Compound & Case & Method & Remark & Nuclear quadrupole coupling constant C_Q of ¹⁷O [MHz] \\
\hline
amorphous InGaZnO₄ quenched at 3 K/ps & O atom (bonded to 2 In and 2 Ga; 3.66 Å from the defect) at an O vacancy (charge +2; the missing O was bonded to 1 In, 1 Ga and 1 Zn; nearest metals In at 2.1 Å, Ga at 2.4 Å, Zn at 2.7 Å, Ga at 3.6 Å and Ga at 3.7 Å) & HSE06 on r2SCAN geometries & such values missed their lab check; a learned potential made the glass; includes a lasting rearrangement of the glass & 4.01 \\